DFT results

When a neutral missing hafnium atom in Y2HfZrN4 (space group P2/m) (64-atom simulation cell) is calculated with r²SCAN+SOC (remark: doubtful), the density of states N(E) averaged over approximately E_F ± 0.4 eV is 0.161 states/eV per atom.
We ran DFT-PBEsol on La6PtSe5 (space group C2/m) and found that its density of states N(E) averaged over approximately E_F ± 0.4 eV is 0.583 states/eV per atom, its G_Hill is 33.89 GPa, its polycrystalline Young's modulus (Hill) is 88.36 GPa, its Poisson's ratio ν_H in the Hill approximation is 0.304, its longitudinal acoustic velocity (polycrystalline average) is 4.080 km/s and its transverse sound velocity v_t of the polycrystalline aggregate is 2.167 km/s.
When Ti4MoWCr6 (space group I4/mmm) is calculated with SCAN (remark: doubtful: a missing or small moment may come from starting with too little spin, or none), the density of states N(E) averaged over approximately E_F ± 0.4 eV is 1.337 states/eV per atom.
When Hf4V4SiGe3 (space group Amm2) is calculated with DFT-PBEsol (remark: doubtful: it relaxed to a cell whose proportions differ from the given one's by over 8%), the density of states N(E) averaged over approximately E_F ± 0.4 eV is 0.572 states/eV per atom and the energy of mixing ΔE_mix (reference states: HfVGe and HfVSi, both in space group I4/mmm) is -0.781 meV/atom.